Simulation summary

DFT (PBEsol) run on Li4ZnCdGe2S8 (space group Amm2) (remark: doubtful: it relaxed to a cell whose proportions differ from the given one's by over 8%) finished: mean electron mass = 0.29 electron masses
mBJ run on Cs2K2Mg4Sb3As (space group I4mm, tetragonal) finished: mean electron mass = 0.34 electron masses
DFT (PBEsol) run on Sr5PbTe6 (space group P-31m) finished: mean electron mass = 0.75 electron masses
r2SCAN meta-GGA run on In2AlPSb2 (space group I-4m2, tetragonal) finished: mean electron mass = 0.06 electron masses
mBEEF run on KLiCu2Cl4 (space group I222, orthorhombic) finished: mean electron mass = 0.66 electron masses
revTPSS run on MoTe2 (space group P-6m2, hexagonal), ultrathin sheet, N = 2 layers finished: mean electron mass = 0.52 electron masses
r2SCAN meta-GGA run on LaZrSbO6 (space group P312, trigonal) finished: mean electron mass = 0.59 electron masses
r2SCAN meta-GGA run on Ag2Al2TeSe3 (space group C2, monoclinic) finished: mean electron mass = 0.16 electron masses
HSE06 hybrid DFT run on MgZnSe2 (space group Cm, monoclinic) finished: mean electron mass = 0.17 electron masses
mTASK run on Al2Si2TeSe (space group P2/m, monoclinic) (remark: doubtful) finished: mean electron mass = 0.54 electron masses
r2SCAN meta-GGA run on Al2In4PAs5 (space group P1, triclinic) finished: mean electron mass = 0.07 electron masses
r2SCAN meta-GGA run on Y3LuZn4P4O4 (space group Pm) finished: mean electron mass = 0.42 electron masses